DFT results

Formula & Case & Theory & Remark & ΔE$_B$(Zn 1s, initial state) with respect to the pristine-film Zn average [eV] & Initial-state Zn 1s core-level binding energy shift relative to the same atom in the defect-free structure [eV] \\
\hline
InGaZnO$_4$ (amorphous) & Zn atom (bonded to 4 O; 2.71 Å from the defect) at interstitial H (charge +1; as a hydroxyl; nearest metals In at 2.6 Å, Ga at 2.7 Å, Zn at 2.7 Å, Zn at 2.8 Å and Ga at 3.0 Å) & r2SCAN & not checked against measurements; a learned potential made the glass; without the cell's charged background, about 0.2 eV higher per unit of positive charge; with the core hole its sign may differ & 0.11 & 0.05 \\